Computed values

Sc3Hf6Ti3AsTe23 (space group No. 157) by r2SCAN → atomic volume 32.5 Å³/atom
AlSi2AsTe6 (space group No. 146) by r2SCAN → bulk modulus B0 21 GPa
La2NiOsO6 (space group P21/c), neutral O vacancy by r2SCAN → vacancy-induced Δμ_tot 0.00 Bohr magnetons
Hf8Tl3Pb3B4Bi2 (space group No. 187) by r²SCAN+rVV10 → density 12.00 g cm⁻³, energy relative to the most stable decomposition products 15 meV per atom, cohesion energy 5.47 eV per atom, N(EF) 0.31 per eV per atom
Mn7Ge3O20 (space group Cm) by r2SCAN → density 4.18 g cm⁻³, energy relative to the most stable decomposition products 46 meV per atom, cohesion energy 4.94 eV per atom
(11-21) BaPt5 surface (space group No. 191) by r2SCAN → work function 4.21 eV
(01-13) Mg2SI2 surface (space group No. 164) by r²SCAN+rVV10 → specific surface energy 0.23 J/m²
Sr4HfIr2TaO12 (space group No. 2) by r2SCAN → largest site-resolved magnetic moment 0.33 Bohr magnetons, Js 0.05 T, Fermi-level spin polarization magnitude 91 %, ferromagnetic stabilization energy relative to the lowest competing magnetic order 11 meV per magnetic atom
K3VO3(O2) (space group No. 8) by r2SCAN → enthalpy of formation -2.04 eV per atom
rhombohedral perovskite BiAlO3 by r²SCAN+rVV10 → shear elastic modulus 79 GPa, Young's modulus 200 GPa
NaThMg2P2N (space group No. 129) by r²SCAN+rVV10 → enthalpy of formation -1.18 eV per atom
Ba3Ni2C6 (space group No. 166) by r²SCAN+rVV10 → largest site-resolved magnetic moment 0.27 Bohr magnetons, Js 0.00 T, Fermi-level spin polarization magnitude 0.00 %, ferromagnetic stabilization energy relative to the lowest competing magnetic order -17.4 meV per magnetic atom